Calculated properties

We ran DFT-r2SCAN on an O atom (bonded to 3 In and 1 Ga; 2.61 Å from the defect) at interstitial H (charge -1; as a hydroxyl; nearest metals In at 2.5 Å, Zn at 2.6 Å, In at 2.6 Å, Ga at 2.8 Å and Zn at 2.8 Å) in amorphous InGaZnO4 (cooled at 3 K/ps) (remark: such values missed their lab check; a learned potential made the glass; it may ionize in a larger cell; metals trap two of the electrons, and in HSE06 such forms are almost never as stable as charge +1) and found that its ¹⁷O QCC (C_Q) is -1.81 MHz and its quadrupolar asymmetry parameter η_Q is 0.60.